[TM] Mg6ZnIn2 (space group P-62m), neutral In-on-Mg antisite (13-fold site), 27-atom cell, from the pure elements (remark: doubtful: it includes the strain energy of another functional's geometry): formation energy E_f = 0.20 eV
[r²SCAN] NbIr7 (space group Fm-3m), neutral Ir vacancy (next to 10 Ir and 2 Nb), 32-atom cell, Nb-rich (remark: doubtful): formation energy E_f = 1.89 eV
[MACE-MPA-0 (machine-learned potential)] Cd4S3Se (space group P3m1), neutral Cd vacancy (site 3 of 4), 32-atom cell, from the pure elements: formation energy E_f = 2.69 eV
[PET-OMat-S (machine-learned potential)] Al2CoFe (space group P4/mmm, tetragonal), neutral Co-on-Al antisite defect, (001) biaxial strain ε = +2.25%, 32-atom cell, relative to the pure elements: formation energy E_f = 1.27 eV